With transition-state theory on HSE06-D3(BJ)//r²SCAN+rVV10, we obtain for the reaction HfCl4 → HfCl3* + Cl* at a full inhibitor layer of (dimethylamino)trimethylsilane (bound by SiMe3(NMe2) + H* → SiC3H9* + C2H7N; 2.8 per nm²) on hydroxylated wurtzite ZnO(0001), with 5.6 bridging OH per nm² (1.44 nm² cell, gas at 10 Pa) (remark: not checked against measurements; the polar slab has an unscreened field; with estimated vibrations) a log k (base 10, k in s⁻¹) for the surface reaction from the adsorbed state at 250 °C of 1.6.
Calculations on the reaction [C4H9S]* + ZnEt2 → Et* + [C4H9S]ZnEt (ZnEt2 = diethylzinc) at a full inhibitor layer of butanethiol (bound by BuSH → C4H9S* + ½ H2; 5.6 per nm²) on bare TiN(100) (1.78 nm² cell, gas at 10 Pa) with transition-state theory on optB88-vdW//r²SCAN+rVV10 (remark: not checked against measurements; from a constrained structure, not a true saddle; in the adsorbed product the ligand only bridges to the surface; the products lie above the transition state; the reference layer relaxed to a lower form; the top may be a constrained point on the way into the layer; with estimated vibrations) yield a common logarithm of the rate coefficient for the reverse process (per second) at 250 °C of 11.1.